DFT results

Within r²SCAN+D3(BJ), monoclinic At3Ca4P3Sr2 [No. 12] (remark: doubtful: it includes the strain energy of another functional's geometry) is found to have an energy of mixing from Sr2PAt and Ca2PAt in the R-3m structure of 7.502 meV/atom.